DFT results

Q: What does DFT-PBE give for Au2AgIn [P3m1]?
A: The electronic density of states near the Fermi level (within about 0.2 eV) is 0.241 states/eV per atom and the average vF is 10.52 10⁵ m/s.

Q: What does SCAN give for rhombohedral Sb [R-3m] (remark: doubtful)?
A: The electronic density of states near the Fermi level (within about 0.2 eV) is 0.103 states/eV per atom.

Task: estimate the DFT-PBEsol result for TaAg [Cmmm].
Answer: electronic density of states near the Fermi level (within about 0.2 eV) 0.667 states/eV per atom, average vF 5.597 10⁵ m/s, GH 40.98 GPa and isotropic Young's modulus in the Voigt–Reuss–Hill (VRH) scheme 113.7 GPa

Task: estimate the WC result for rock-salt TiN [Fm-3m].
Answer: electronic density of states near the Fermi level (within about 0.2 eV) 0.404 states/eV per atom, average vF 7.316 10⁵ m/s, GH 200.1 GPa, isotropic Young's modulus in the Voigt–Reuss–Hill (VRH) scheme 491.2 GPa, elastic constant C11 638.8 GPa and elastic constant C12 130.6 GPa
In the lab, it shows a shear modulus of 210 GPa (polycrystal, 298 K), a Young's modulus of 450 GPa (298 K), a C11 of 625 GPa (cubic) and a C12 of 165 GPa (cubic).

Q: What does DFT (LDA) give for rock-salt SnSb (remark: doubtful: the k-mesh, or the interpolation on it, may be too coarse)?
A: The electronic density of states near the Fermi level (within about 0.2 eV) is 0.420 states/eV per atom and the average vF is 14.01 10⁵ m/s.

Q: What does DFT-PBEsol give for Heusler TiFe2Sn [Fm-3m]?
A: The electronic density of states near the Fermi level (within about 0.2 eV) is 0.267 states/eV per atom and the average vF is 1.546 10⁵ m/s.

Task: estimate the r2SCAN+rVV10 result for SnCd3Se2Te2 [P4mm] (+3% biaxial strain in the (001) plane).
Answer: electronic density of states near the Fermi level (within about 0.2 eV) 0.166 states/eV per atom

Task: estimate the DFT (LDA) result for Sn3Sb [Pm] (on the lattice of Bi3Sb).
Answer: electronic density of states near the Fermi level (within about 0.2 eV) 0.654 states/eV per atom

Q: What does DFT-PBEsol give for Si4GeSn3 [Cm]?
A: The electronic density of states near the Fermi level (within about 0.2 eV) is 0.159 states/eV per atom.

Task: estimate the DFT-PBE result for NbSi4C5 [I-4m2].
Answer: electronic density of states near the Fermi level (within about 0.2 eV) 0.300 states/eV per atom

Task: estimate the rev-vdW-DF2 result for WTiS2Te2 [P3m1].
Answer: electronic density of states near the Fermi level (within about 0.2 eV) 0.418 states/eV per atom

Q: What does DFT-PBE give for MgIrP2 [R3m]?
A: The electronic density of states near the Fermi level (within about 0.2 eV) is 0.494 states/eV per atom and the average vF is 5.047 10⁵ m/s.

Task: estimate the LAK result for WAsF [P-6m2] (on the lattice of WPF).
Answer: electronic density of states near the Fermi level (within about 0.2 eV) 0.771 states/eV per atom

Task: estimate the rSCAN result for GaTa [Cmmm] (-1.5% uniaxial strain along [010]).
Answer: electronic density of states near the Fermi level (within about 0.2 eV) 0.338 states/eV per atom, average vF 6.204 10⁵ m/s, strain energy 1.884 meV/atom and uniaxial stress (+ tensile, − compressive) -2.209 GPa

Task: estimate the DFT-PBEsol result for W3Nb [P2/m].
Answer: electronic density of states near the Fermi level (within about 0.2 eV) 0.377 states/eV per atom and average vF 7.771 10⁵ m/s

Q: What does PW91 give for InAsAl2N4 [P-42m]?
A: The electronic density of states near the Fermi level (within about 0.2 eV) is 0.115 states/eV per atom.